We ran r²SCAN (Freysoldt) on Al-doped HfO₂ (isolated dopant, Δμ(O) = −3 eV) and found that its trap depth of the first electron is 0.000 eV, its photoionization energy of the first trapped electron is 0.000 eV and its binding energy E_bind is 0.000 eV.